{"formula": "SnGe7Pb4", "sg": "Cm", "xc": "GGA-PBEsol", "mean distance from the Pb site to its 4 nearest neighbours [Å]": 2.782}
{"formula": "Pb2Lu2O7", "sg": "C2/m", "xc": "GGA-PBEsol", "mean distance from the Pb site to its 4 nearest neighbours [Å]": 2.074}
{"formula": "PbGeSi10", "sg": "Cm", "xc": "r2SCAN meta-GGA", "mean distance from the Pb site to its 4 nearest neighbours [Å]": 2.588}
{"formula": "HgPb3S3Se", "sg": "Pm", "xc": "GGA-PBEsol", "mean distance from the Pb site to its 4 nearest neighbours [Å]": 2.864}
{"formula": "ordered Sn1.5Si1.5Pb2", "sg": "Cm", "xc": "GGA-PBEsol", "mean distance from the Pb site to its 4 nearest neighbours [Å]": 2.876}
{"formula": "Pb2SiN4", "sg": "Cc", "xc": "GGA-PBE", "mean distance from the Pb site to its 4 nearest neighbours [Å]": 2.227}
{"formula": "Pb3Cd5Te8", "sg": "Cm", "xc": "GGA-PBE", "mean distance from the Pb site to its 4 nearest neighbours [Å]": 3.176}
{"formula": "Pb3Sn2Si3", "sg": "Cm", "xc": "r2SCAN meta-GGA", "mean distance from the Pb site to its 4 nearest neighbours [Å]": 2.822}
{"formula": "PbSi5", "sg": "P2/m", "xc": "GGA-PBE", "mean distance from the Pb site to its 4 nearest neighbours [Å]": 2.690}
{"formula": "ordered PbS0.75Se0.25", "sg": "Pm", "xc": "GGA-PBEsol", "mean distance from the Pb site to its 4 nearest neighbours [Å]": 2.965}
{"formula": "PbSi5N8", "sg": "Pm", "xc": "DFT-LDA", "mean distance from the Pb site to its 4 nearest neighbours [Å]": 2.069}
{"formula": "ZnPb2SSe2", "sg": "Cm", "xc": "GGA-PBE", "mean distance from the Pb site to its 4 nearest neighbours [Å]": 3.007}
{"formula": "Pb4GeSn3", "sg": "Cm", "xc": "GGA-PBEsol", "mean distance from the Pb site to its 4 nearest neighbours [Å]": 2.912}
{"formula": "PbGeSiO6", "sg": "P2", "xc": "GGA-PBE", "mean distance from the Pb site to its 4 nearest neighbours [Å]": 2.070}
{"formula": "PbTl2Se3", "sg": "C2/m", "xc": "GGA-PBEsol", "mean distance from the Pb site to its 4 nearest neighbours [Å]": 2.980}
{"formula": "ordered PbS0.75Te0.25", "sg": "Cm", "xc": "GGA-PBEsol", "mean distance from the Pb site to its 4 nearest neighbours [Å]": 2.928}
{"formula": "Sn2PbSiO8", "sg": "C2", "xc": "GGA-PBE", "mean distance from the Pb site to its 4 nearest neighbours [Å]": 2.183}
{"formula": "GePb2O6", "sg": "C2", "xc": "GGA-PBEsol", "mean distance from the Pb site to its 4 nearest neighbours [Å]": 2.153}
{"formula": "ordered PbGe0.5Si2.5", "sg": "Cm", "xc": "GGA-PBEsol", "mean distance from the Pb site to its 4 nearest neighbours [Å]": 2.670}
{"formula": "ordered PbSi0.5Ge1.5", "sg": "Cm", "xc": "r2SCAN meta-GGA", "mean distance from the Pb site to its 4 nearest neighbours [Å]": 2.773}
{"formula": "Pb2Zn2STe3", "sg": "Pm", "xc": "GGA-PBEsol", "mean distance from the Pb site to its 4 nearest neighbours [Å]": 3.103}
{"formula": "PbSiCSn", "sg": "Cm", "xc": "GGA-PBEsol", "mean distance from the Pb site to its 4 nearest neighbours [Å]": 3.056}
{"formula": "ordered PbZnS0.5Se1.5", "sg": "Pm", "xc": "r2SCAN meta-GGA", "mean distance from the Pb site to its 4 nearest neighbours [Å]": 2.966}
{"formula": "PbCd3S2Se2", "sg": "Pm", "xc": "GGA-PBE", "mean distance from the Pb site to its 4 nearest neighbours [Å]": 2.881}
{"formula": "PbGeO2", "sg": "Cm", "xc": "rev-vdW-DF2", "mean distance from the Pb site to its 4 nearest neighbours [Å]": 2.437}